We ran PBEsol ΔSCF on r2SCAN+rVV10 geometries on a surface Al atom (bonded to 3 O, and to O of the adsorbate; 0.2 Å above the adsorbate-free surface's top heavy atom) beside reacted SiMe3(OH) (split into C2H7OSi (on Al and O) and CH3 (on Al)) on clean (0001) face of Al2O3 in the alpha phase (surface coverage 0.73 nm⁻²) (remark: its lab check passed, but had no case like this; other products may be lower) and found that its aluminum 2p3/2 core-electron binding energy shift (ΔCEBE) from the same level in the substrate is 0.06 eV.